{"compound": "elemental silicon-I", "method": "HSE06", "calculated bandgap [eV]": 1.20, "observed": "band gap 1.12 eV (adamantine, 300 K)"}
{"compound": "monoclinic Zr₃Si₃N₈", "space_group": "C2", "method": "PBE", "hole effective mass (harmonic mean over directions) [m₀]": 1.458}
{"compound": "rhombohedral ZnSiP₂ (zinc silicon diphosphide)", "space_group": "R3m", "system": "(112̄0) slab, 7.6 Å thick film", "method": "PBE", "electron affinity [eV]": 4.76}
{"compound": "TiIrSi2", "space_group": "P21/m", "system": "(010) surface, 4.0 Å film", "method": "r2SCAN", "N(E) within ~0.2 eV of E_F [states/eV per atom]": 0.496}
{"compound": "(1 1 0)-oriented rock-salt yttrium(III) nitride surface", "system": "10.3 Å thick film", "method": "SCAN", "remark": "doubtful: it includes the strain energy of another functional's geometry", "surface energy γ [J/m^2]": 2.35}
{"compound": "cubic SiC₂N₄", "space_group": "Pn3̄m", "method": "PET-OMAD-S (machine-learned potential)", "ΔH_f [eV per atom]": -0.25}
{"compound": "trigonal GeSi₄C", "space_group": "P3m1", "system": "neutral silicon vacancy (next to 1 Ge and 3 Si), pure-element reservoirs, 24-atom supercell", "method": "LDA", "remark": "doubtful: it includes the strain energy of another functional's geometry", "defect formation energy [eV]": 2.21}
{"compound": "trigonal Cd₂SnSSe₂", "space_group": "P3m1", "system": "gallium substituting for cadmium (next to 6 Se), with 25% gallium", "method": "PW91", "N(E) within ~0.4 eV of E_F [states/eV per atom]": 0.205}
{"compound": "Hf2CS", "space_group": "R-3m", "method": "PBE", "lattice parameter along the a axis [Å]": 3.407, "unit-cell edge length c [Å]": 18.02}
{"compound": "NbMoCN", "space_group": "P63mc", "method": "PET-MAD-S 1.6 (machine-learned potential)", "VRH shear modulus G [GPa]": 175.4, "isotropic Young's modulus in the Voigt–Reuss–Hill (VRH) scheme [GPa]": 433.2, "elastic stiffness constant C11 [GPa]": 474.5, "elastic stiffness constant C12 [GPa]": 161.1, "elastic stiffness constant C13 [GPa]": 154.2, "elastic stiffness constant C33 [GPa]": 567.9}
{"compound": "orthorhombic LaAu", "space_group": "Cmcm", "method": "LDA", "N(E) within ~0.2 eV of E_F [states/eV per atom]": 0.730, "average v_F [10⁵ m/s]": 4.392}
{"compound": "triclinic Sn₂SiGeO₈", "space_group": "P1", "method": "PBEsol", "volume per atom [Å³ per atom]": 18.1}
{"compound": "In6P3SbAs2", "space_group": "P31m", "system": "(10-10) surface, 19.2 Å film", "method": "r2SCAN+rVV10", "electron affinity [eV]": 4.15}
{"compound": "Hf6S10TeSe", "system": "sheet", "method": "PBEsol", "remark": "doubtful", "electron affinity [eV]": 5.15}
{"compound": "Cd3S2Se", "space_group": "P3m1", "method": "HSE06@PBE", "calculated smallest direct gap [eV]": 1.453}
{"compound": "InGa3P4", "space_group": "R3m", "system": "neutral Ga vacancy (site 3 of 3), 32-atom cell", "method": "PBE+D3", "total magnetization of the cell [μB]": 1.013, "maximum atom-resolved spin moment [μB]": 0.454}
{"compound": "trigonal In₂Al₄NAs₅", "space_group": "P3m1", "system": "neutral indium on the aluminum site (site 2 of 4), 36-atom supercell", "method": "PBEsol", "mean outward displacement of first-shell atoms from the defect site [Å]": 0.139, "maximum change in position of a host atom [Å]": 0.166}
{"compound": "rhombohedral Cd₂Zn₂TeSe₃", "space_group": "R3m", "method": "PW91", "remark": "doubtful: it includes the strain energy of another functional's geometry", "mixing energy relative to CdZnTe₂ and CdZnSe₂ in the R3m structure [meV/atom]": 31.81}
{"compound": "cubic Al (aluminium)", "space_group": "Fm3̄m", "method": "LDA", "N(E) within ~0.4 eV of E_F [states/eV per atom]": 0.415}
{"compound": "(1 1 0)-oriented half-Heusler ScAuSn surface", "system": "20.7 Å thick film", "method": "r2SCAN", "average nearest-neighbor distance ⟨d_NN⟩ [Å]": 2.773, "separation of the film's two opposite outermost atomic planes [Å]": 18.78, "shortest nearest-neighbor distance [Å]": 2.658}
{"compound": "orthorhombic Tl₂ClI", "space_group": "Amm2", "system": "free-standing 2D crystal, layer count 3", "method": "rev-vdW-DF2", "cleaving energy [J/m^2]": 0.30}
{"compound": "monoclinic Bi₄S₄BrCl₃", "space_group": "Pm", "method": "PET-MAD-S 1.6+D3(BJ) (machine-learned potential)", "ΔH_f [eV per atom]": -0.86}
{"compound": "(1 1 0)-oriented zinc-blende gallium bismide surface", "space_group": "F4̄3m", "system": "13.4 Å thick film", "method": "PBEsol", "work function φ [eV]": 4.13}
{"compound": "(1 1 0)-oriented cubic TaNb surface", "space_group": "Pm3̄m", "system": "13.9 Å thick film", "method": "LDA", "work function φ [eV]": 4.86}